DFT results

Crystal  Space group  Method  Result
osmium digermanide (OsGe2)  C2/m  r²SCAN  elastic stiffness C46 21.4 GPa
Co6 Cr1 Ga5  Cmmm  r²SCAN  elastic stiffness C44 122 GPa; elastic stiffness C55 130 GPa; elastic stiffness C66 46.2 GPa